Computed values

MoSi2-type AlCr2, +1% uniaxial strain parallel to [100] / DFT (PBEsol) / lowest optical phonon at the zone centre (negative if imaginary) 215.8 cm⁻¹
hexagonal Zn2HgS3 (No. 186) / PET-OMat-S+D3(BJ) (machine-learned potential) / lowest optical phonon at the zone centre (negative if imaginary) 22.76 cm⁻¹ / mean lattice thermal conductivity at 300 K 2.167 W/(m K) / lattice thermal conductivity across the c axis at 300 K 2.825 W/(m K) / lattice thermal conductivity along the c axis at 300 K 0.851 W/(m K) / mean lattice thermal conductivity at 300 K with a single isotope of each element 2.245 W/(m K)
tetragonal CdAg2SiTe4 (No. 121) / SevenNet-l3i5 (machine-learned potential) / lowest optical phonon at the zone centre (negative if imaginary) 27.01 cm⁻¹
tetragonal Al5CuW4 (No. 123) / DFT (PBEsol) / lowest optical phonon at the zone centre (negative if imaginary) 54.25 cm⁻¹
Ta3AlC2 (P63/mmc), +0.5% uniaxial strain along [0001] / PET-OMAD-S (machine-learned potential) / lowest optical phonon at the zone centre (negative if imaginary) 46.90 cm⁻¹
orthorhombic Au2K2Se3S (No. 38) / DFT (PBEsol) / lowest optical phonon at the zone centre (negative if imaginary) 19.98 cm⁻¹
orthorhombic CuCa (No. 63), cell parameters taken from CaAu / DFT (LDA) / lowest optical phonon at the zone centre (negative if imaginary) 124.8 cm⁻¹
rhombohedral In5P2AsSb2 (No. 160) / DFT (r2SCAN) / lowest optical phonon at the zone centre (negative if imaginary) 28.37 cm⁻¹
TaV3 (Fm-3m) / DFT (PBEsol) / lowest optical phonon at the zone centre (negative if imaginary) 177.3 cm⁻¹ / electron-phonon coupling constant λ 1.467 / electrons' mean free path at 300 K 1.567 nm
cubic AlTl2NaF6 (No. 225) / DFT (PBEsol) / lowest optical phonon at the zone centre (negative if imaginary) 51.41 cm⁻¹ / mean electronic relative permittivity 3.015 / long-wavelength refractive index (mean over directions) 1.736 / birefringence (extraordinary less ordinary index) 0.000
MoP (P-6m2), +2.4% uniaxial strain along [1-100] / DFT (LDA) / lowest optical phonon at the zone centre (negative if imaginary) 406.3 cm⁻¹
monoclinic AgCsH4N2 (No. 6) / PET-OMAD-S (machine-learned potential) / lowest optical phonon at the zone centre (negative if imaginary) -408.3 cm⁻¹
MgBr2 (R-3m) / DFT (LDA) / lowest optical phonon at the zone centre (negative if imaginary) 96.85 cm⁻¹
trigonal Rb3Cl2Br (No. 164) / DFT (PBEsol) / lowest optical phonon at the zone centre (negative if imaginary) 50.69 cm⁻¹ / mean electronic relative permittivity 2.465 / long-wavelength refractive index (mean over directions) 1.570 / birefringence (extraordinary less ordinary index) -0.001
tetragonal Al4GaIr5 (No. 123) / PET-MAD-S 1.6 (machine-learned potential) / lowest optical phonon at the zone centre (negative if imaginary) 57.36 cm⁻¹
orthorhombic WBi2O6 (No. 41), pressurized to 2 GPa / DFT (PBEsol) / lowest optical phonon at the zone centre (negative if imaginary) -70.87 cm⁻¹ / mean electronic relative permittivity 6.518 / long-wavelength refractive index (mean over directions) 2.553
trigonal WTaSe3Te (No. 156), ε_biax = -1.5% in the (0001) plane / r²SCAN+rVV10 / lowest optical phonon at the zone centre (negative if imaginary) 20.26 cm⁻¹
Hf2Mo (Cmcm), +2% uniaxial strain along [010] / MACE-MPA-0 (machine-learned potential) / lowest optical phonon at the zone centre (negative if imaginary) 73.67 cm⁻¹
rhombohedral La2Ge2Te (No. 166) / PET-OMAD-S (machine-learned potential) / lowest optical phonon at the zone centre (negative if imaginary) 83.29 cm⁻¹
tetragonal FeCrV4 (No. 123) / PET-OMAD-S (machine-learned potential) / lowest optical phonon at the zone centre (negative if imaginary) 114.5 cm⁻¹
TaW2ReP4 (P-6m2) / PET-OMat-S (machine-learned potential) / lowest optical phonon at the zone centre (negative if imaginary) 89.18 cm⁻¹
cubic PbMg6O8 (No. 225) / DFT (PBEsol) / lowest optical phonon at the zone centre (negative if imaginary) 143.4 cm⁻¹ / mean electronic relative permittivity 3.640 / long-wavelength refractive index (mean over directions) 1.908 / birefringence (extraordinary less ordinary index) 0.000
Ga4AlAsBi4 (R3m) / DFT (PBEsol) (remark: metallic, and in good metals electrons carry most of the heat; the lattice part leaves out scattering by electrons, so may be too high) / lowest optical phonon at the zone centre (negative if imaginary) 23.70 cm⁻¹ / mean lattice thermal conductivity at 300 K 5.728 W/(m K) / lattice thermal conductivity across the c axis at 300 K 6.211 W/(m K)
BSe (Fmm2) / DFT (LDA) / lowest optical phonon at the zone centre (negative if imaginary) 119.4 cm⁻¹